TiN (titanium(III) nitride) (Fm-3m, cubic), (100) cleavage with Cl replacing N atoms at the fracture plane, 2.79 Cl per nm² or 1 per 4 primitive cells of the plane, neutral cell, cut between atomic planes 2.12 Å apart, with Ti and N outermost on both sides, with Cl on the relaxed surface after cleaving by r2SCAN → Bader charge of Cl -0.79 e, shortest Cl-Ti distance 2.73 Å, height of Cl above the outermost host atom 1.48 Å
single W adatom on the Mo(110) surface alloy with 25 at.% Cr in the outermost layer by PBEsol (remark: not checked against measurements; the added element's arrangement is assumed) → hopping diffusion barrier in the easiest direction 1.309 eV, barrier for exchange with a surface atom 1.632 eV
monoclinic zirconium(IV) oxide, interstitial O complexed with Zr-site Nb, charge -2, spin 1/2, about C1 symmetry, nucleus: O with 3 Zr at 2.15 to 2.25 Å and 1 Nb at 2.33 Å, 2.33 Å from the atom with the most spin by r2SCAN on HSE06 geometries (remark: in a test radical the isotropic part was over 25% off the all-electron value) → isotropic ¹⁷O hyperfine coupling a -4.00 MHz, axial ¹⁷O hyperfine coupling b (A∥ = a + 2b) -2.16 MHz
TaN (tantalum(III) nitride) (P-6m2, hexagonal), Rh(i) diffusion by r2SCAN → Bader charge of Rh (at the transition state) -0.67 e, magnetic moment of Rh (at the transition state) 0 μB, relaxation volume (at the transition state) 23.8 Å³, shortest Rh-N distance (at the transition state) 1.98 Å, shortest Rh-Ta distance (at the transition state) 2.20 Å
second intermediate in the aqueous cleavage of the Ge-Ge bond of Ge(OH)3-GeH3 (a cluster model of germanium) by HF with H3O⁺, 3 further explicit waters, etchant at 1 mol/L, its parts already together, associative path; at this point: with the bond broken and a new group on the center by B3LYP-D4/C-PCM → Ge-Ge distance (bond to the leaving group) 3.926 Å, Ge-F distance (new bond) 1.754 Å, angle between the new bond and the bond to the leaving group 99 degrees
alpha-quartz SiO2 (P3221), Hf on Si's site next to interstitial F, net spin 0 μB at charge +1 and 1 μB at charge 0, in a metastable form at charge +1 by HSE06 (remark: the same atoms are lower as another defect; one vibration describes it poorly; from an extrapolated curve; such values missed their lab check) → Huang Rhys factor (charge +1, from the geometry of charge 0) 44
wurtzite GaN (P63mc), Mn on Ga's site next to interstitial F, charge +2, spin 1/2, about Cs symmetry, nucleus: Mn with 4 N at 1.56 to 1.90 Å, part of the defect and with the most spin by DD-PBE0 on HSE06 geometries (remark: transition-metal guests' couplings missed their lab check; may be spin-contaminated; the orbital term is left out, and may be large) → isotropic ⁵⁵Mn hyperfine coupling a -60.8 MHz, axial ⁵⁵Mn hyperfine coupling b (A∥ = a + 2b) -98.0 MHz
gas-phase formation of SnH4 and HCl from SnH3Cl and H2 by protonolysis by ωB97X-D3(BJ) → H-Cl distance (new bond in the second product) 1.28 Å, H-Cl Mayer bond order (new bond in the second product) 0.99
amorphous InGaO_x (In/Ga = 3/1), Ga atom (bonded to 5 O; 3.69 Å from the defect) at an O vacancy (charge 0; the missing O was bonded to 2 In and 1 Ga; nearest metals In at 1.6 Å, Ga at 1.6 Å, In at 2.3 Å, In at 3.2 Å and Ga at 3.5 Å) by HSE06 on r2SCAN geometries (remark: such values missed their lab check; a learned potential made the glass) → quadrupole coupling C_Q of ⁷¹Ga 12.5 MHz
Ti:Hf0.75Zr0.25O2 in the antipolar Pbca phase, 6.25 cation% Ti, stress-free, one quasi-random Hf23Zr7Ti2O64 cell by HSE06 on r2SCAN+rVV10 geometries (remark: not checked against measurements) → highest filled level relative to the polar Pca21 phase's (aligned at the anions) -0.11 eV, lowest empty level relative to the polar Pca21 phase's (aligned at the anions) -0.11 eV
hydroxylated anatase TiO2(001), with 4.7 terminal OH per nm², C atom (in C2H6Ga; bonded to 3 H and Ga; one of 2 alike) of the adsorbed product of the step O-H* + GaMe3 → O-GaMe2* + CH4, coverage 0.78 per nm² by PBEsol ΔSCF on r2SCAN+rVV10 geometries (remark: not checked against measurements; the real surface's full reconstruction is left out; the product may have lower forms) → core-level C 1s binding-energy shift (relative to C bonded to 3 H and Ga in gaseous GaMe3) -0.96 eV
the reaction MoCl5* + Si* → MoCl4* + SiCl* on Si-terminated Mo3Si(110) precovered with 8.9 Si per nm², 1.35 nm² cell by rev-vdW-DF2 (remark: this method missed its lab check on clean surfaces' barriers; it may split as it lands) → activation barrier from the separately adsorbed reactants 0.73 eV